DFT results

SrYCu2O5 (space group P4/mmm); DFT-r2SCAN; shear modulus 65.4 GPa; Young's modulus 171 GPa; Poisson ratio 0.31; density 5.95 g/cm³; hydrostatic bulk modulus 141 GPa; universal anisotropy index 1.2
MgAgGa intermetallic (space group No. 189); DFT-r2SCAN; shear modulus 33.5 GPa; Young's modulus 87.1 GPa; Poisson ratio 0.30; density 6.32 g/cm³; hydrostatic bulk modulus 71.9 GPa; universal anisotropy index 0.45